First-principles data

V6AlSn (P3) was studied in PET-MAD-S 1.6 (machine-learned potential), where its volume per atom equals 14.4 Å³/atom.

Mg4Pd3Cu (R-3m) was studied in HSE06 hybrid DFT, where its volume per atom equals 15.9 Å³/atom.

Within r2SCAN meta-GGA, Ti2Tl3 (Fdd2) is found to have a volume per atom of 21.5 Å³/atom.

Within EAM (force field), Ti3Mo5 (Pbam) is found to have a volume per atom of 16.5 Å³/atom.